Calculated properties

Crystal  Symmetry  Theory  Theoretical bandgap energy [eV]
Zn2Rh3Hf2  C2/m  r2SCAN meta-GGA  0.0
Fe2ZnRbBr8  C2/m  HSE06 hybrid DFT  0.7
YIr2In7  I4/mmm  r2SCAN meta-GGA  0.0
phosphoryl nitride  Cc  r2SCAN meta-GGA  5.8